Computed values

Crystal, Symmetry, System, Theory, Remark, Defect formation energy [eV]
monoclinic AsCuO4Tl2, #4, "neutral vacancy on the Tl sublattice (4-fold site), 32 atoms per supercell, pure elements as reference", TM, doubtful: it includes the strain energy of another functional's geometry, 2.08
tetragonal CoNiZr4, #97, "neutral vacancy on the Zr sublattice, 24 atoms per supercell, pure elements as reference", r2SCAN, -, 2.58
monoclinic C8Hf3NbTa4, #8, "neutral vacancy on the Ta sublattice (site 4 of 4), 48 atoms per supercell, pure elements as reference", HSE06, doubtful: it includes the strain energy of another functional's geometry, 5.03
Fe3Co4Si, I4/mmm, "neutral Fe vacancy (8-fold site), 32-atom cell, from the pure elements", MACE-MPA-0 (machine-learned potential), -, 1.32
tetragonal Ga2ScY2, #127, "neutral vacancy on the Sc sublattice, 30 atoms per supercell, pure elements as reference", LDA, doubtful: it includes the strain energy of another functional's geometry, 2.22
orthorhombic ordered Cd0.6Zn0.4S, #44, "neutral vacancy on the Cd sublattice (site 1 of 2), 30 atoms per supercell, pure elements as reference", HSE06, doubtful: it includes the strain energy of another functional's geometry, 5.25
RbBaHgBi, F-43m, "neutral Ba-on-Rb antisite, 32-atom cell, from the pure elements", AM05, doubtful, -0.77
tetragonal HfN4NbTi2, #99, "neutral antisite Ti on the Nb sublattice, 32 atoms per supercell, pure elements as reference", PET-OMat-S (machine-learned potential), -, -1.82
tetragonal CrPPdPt4, #123, "neutral vacancy on the Pd sublattice, 28 atoms per supercell, pure elements as reference", SevenNet-0 (machine-learned potential), -, 0.97
Ba3Ga2, P4/mbm, "neutral Ba vacancy (15-fold site), 40-atom cell, Ba-rich", SOGGA, doubtful: it includes the strain energy of another functional's geometry, 1.83
orthorhombic K2LiSb, #63, "neutral vacancy on the Sb sublattice, 32 atoms per supercell, pure elements as reference", r2SCAN+rVV10, -, 3.54
MgPdGa, P-6m2, "neutral Pd vacancy, 36-atom cell, from the pure elements", optB88-vdW, doubtful: it includes the strain energy of another functional's geometry, 1.89